Calculated properties

crystal  symmetry  functional  result
U2Ni21B6  Fm-3m  r2SCAN meta-GGA  ε_2^inter(0.5 eV) 57; ε_2^inter(0.75 eV) 65; ε_2^inter(1 eV) 58; ε_2^inter(1.25 eV) 42; ε_2^inter(1.5 eV) 30; ε_2^inter(2 eV) 23
Sc7PS5  Cmcm  HSE06 hybrid DFT  size of the largest magnetic moment inside any scandium atomic sphere 0.14 μB